HSE06 run on defect chalcopyrite zinc gallium selenide in I-4 finished: net moment = 0.00 μB/atom
r2SCAN+rVV10 run on TiS2 in R-3m finished: net moment = 0.00 μB/atom
r2SCAN+rVV10 run on ZnV2O6 in Pbcn finished: net moment = 0.00 μB/atom
HSE06 run on Zn₂HfO₄ (zinc hafnium oxide) in C2/m finished: net moment = 0.00 μB/atom